Computed values

According to r2SCAN+rVV10, one F atom on defective freestanding ML 1H-WS2 (single S vacancy in the top plane) (remark: bonds of the sheet break open; the atom probably desorbs more easily than it passes) has a zero-point correction to the barrier to pass through the sheet from where it lands (from above) of 0.00 eV. According to r2SCAN+rVV10, one F atom on free-standing monolayer 1H-WSe2 with two Se vacancies, one in each face and as close as they can be (remark: bonds of the sheet break open; only between two bound sites, not for getting free; leaving the opening costs more) has a zero-point correction to the barrier to pass through the sheet from where it lands of -0.01 eV. At the r2SCAN+rVV10 level, a single H atom on free-standing monolayer 1H-MoS2 with two S vacancies, one per face, as close together as possible (remark: only between two bound sites, not for getting free; leaving the opening costs more) shows a zero-point correction to the barrier to pass through the sheet from where it lands of 0.03 eV.